Simulation summary

[AM05] trigonal Y₂Co₄In₃ (space group P3̄m1): electronic density of states near the Fermi level (within about 0.2 eV) = 0.516 states/eV per atom, DOS spin polarization near E_F = 20.71 %, largest atomic spin magnetic moment = 1.036 μ_B
[SOGGA11] orthorhombic Ca₃Zn₃Hg (space group Imm2): electronic density of states near the Fermi level (within about 0.2 eV) = 0.731 states/eV per atom
[EAM (force field)] hexagonal Ti₂TaCu₆ (space group P6/mmm), pressurized to 6 GPa: volume = 13.3 Å^3/atom
[MACE-MPA-0 (machine-learned potential)] tetragonal SrPtMnGe₂ (space group I4̄m2): C44 = 46.04 GPa, Poisson's ratio (Voigt–Reuss–Hill average) = 0.286, polycrystalline longitudinal elastic wave velocity v_l = 4.012 km s⁻¹, isotropic aggregate V_S = 2.195 km s⁻¹, Θ_D (elastic) = 269.1 K